As4S4 (C2/c); r2SCAN+rVV10; density 3.54 g/cm3; E_hull (compound itself excluded from the hull) -8 meV/atom; crystal binding energy relative to isolated atoms 3.23 eV per atom [experiment: As4S4 (realgar, P21/c): density = 3.56 g/cm³ (specific gravity)]
TeSeBr (P-1, #2); r2SCAN+rVV10; density 5.08 g/cm3; E_hull (compound itself excluded from the hull) 23 meV/atom; crystal binding energy relative to isolated atoms 2.38 eV per atom
ordered Hf₀.₅Ti₀.₅O₂ (P2₁2₁2, #18); Boltzmann equation in r2SCAN; wave-like tunneling fraction of the lattice thermal conductivity at 300 K from the Boltzmann transport equation with r2SCAN 11.11 %; lattice thermal conductivity anisotropy ratio κ_max/κ_min at 300 K (BTE, r2SCAN) 1.86; r2SCAN phonon thermal conductivity κ_ph in the direction of poorest heat conduction at 300 K 3.39 W m⁻¹ K⁻¹; mean relative phonon linewidth at 300 K (BTE, r2SCAN) 3.35 %; BTE-calculated mean phonon thermal conductivity κ_ph at 300 K using the r²SCAN functional 4.89 W m⁻¹ K⁻¹
K2NdP5O15 (Cc); r2SCAN; density 3.16 g/cm3; E_hull (compound itself excluded from the hull) 5 meV/atom
Ta₅Ga₂C₃ (R-3m, #166); r2SCAN; net magnetic moment μ 0.00 μB/atom
MoPd₇(10-1) surface (C2/m, #12); r2SCAN; surface formation energy 1.90 J/m2
Li₂P₂S₆ (P2₁/c, #14); HSE06; calculated lowest direct bandgap 3.19 eV
LaAuO (P4/nmm, #129); r2SCAN; V/N 20.7 Å^3/atom
SiS (Cmcm, #63); B3LYP; calculated bandgap energy 1.58 eV
Nb₂SnC MAX phase; r2SCAN; bulk modulus B_0 171 GPa [experiment: bulk modulus = 180 GPa (MAX phase)]
Nd₂Cu₂Hg (Cmmm, #65); Meep, on r2SCAN; wire-grid polarisation extinction ratio for 365 nm light 24.8 dB; wire-grid polarizer transmittance at 365 nm 65 %
MgCd3Se4 (I-42m), temperature: 300; Boltzmann equation in r2SCAN+rVV10; BTE-calculated mean phonon thermal conductivity κ_ph at 300 K using the r²SCAN functional 4.40 W m⁻¹ K⁻¹; lowest directional κ_L at 300 K (r2SCAN, phonon BTE) 4.28 W m⁻¹ K⁻¹; lattice thermal conductivity anisotropy ratio κ_max/κ_min at 300 K (BTE, r2SCAN) 1.04; r2SCAN+vdW average phonon linewidth-to-frequency ratio at 300 K 1.9 %; off-diagonal share of the phonon thermal conductivity at 300 K (r2SCAN including dispersion interactions) 2.26 %